Simulation summary

Crystal; Functional; Remark; Result
Ia-3 Sc2O3(100) on Pca21 HfO2(100), fit 2; r2SCAN+rVV10; -; "separation work 1.89 J/m²; shortest distance across the interface 2.08 angstrom; interfacial dipole -0.392 eV"
BaSnO3(100) with a BaH2(001) overlayer; r2SCAN+rVV10; -; "separation work 1.71 J/m²; shortest distance across the interface 1.78 angstrom; interfacial dipole -0.780 eV"
tetragonal BaTiO3(110) with a KHoS2(10-14) overlayer, fit 2; r2SCAN+rVV10; -; "separation work 1.04 J/m²; shortest distance across the interface 2.18 angstrom; interfacial dipole 0.659 eV"
KCuO2(010) with a KN3(112) overlayer; r2SCAN+rVV10; -; "separation work 0.334 J/m²; shortest distance across the interface 2.66 angstrom; interfacial dipole 2.15 eV"
Zr5Al3C(10-10) with a TaAs2(20-1) overlayer; r2SCAN+rVV10; -; "separation work 2.88 J/m²; shortest distance across the interface 2.33 angstrom; contact potential difference (CPD) 0.532 eV"
Fe4N(100) with an Y4C5(100) overlayer; r2SCAN+rVV10; -; "separation work 2.52 J/m²; shortest distance across the interface 1.99 angstrom; contact potential difference (CPD) -0.766 eV"
Fm-3m Pd(100) on Fm-3m TiN(100); r2SCAN+rVV10; -; "separation work 2.63 J/m²; shortest distance across the interface 2.17 angstrom; contact potential difference (CPD) 2.42 eV"
rhombohedral LaAlO3(10-14) with a Ga2AsP(112) [zincblende (110)] overlayer; r2SCAN+rVV10; -; "separation work 1.50 J/m²; shortest distance across the interface 1.95 angstrom; interfacial dipole 1.63 eV"
monoclinic Al2O3(100) with a CaF2(110) overlayer; r2SCAN+rVV10; -; "separation work 0.995 J/m²; shortest distance across the interface 1.86 angstrom; interfacial dipole -1.72 eV"
BaS(100) with an In(001) overlayer, fit 2; r2SCAN+rVV10; this method failed a lab check: work of separation; separation work 0.554 J/m²
LaBr3(10-11) with a Mo2B(211) overlayer; r2SCAN+rVV10; this method failed a lab check: work of separation; separation work 1.04 J/m²
RhSi(110) with an Al(110) overlayer, fit 3; r2SCAN+rVV10; -; "separation work 2.36 J/m²; shortest distance across the interface 2.37 angstrom; contact potential difference (CPD) -0.893 eV"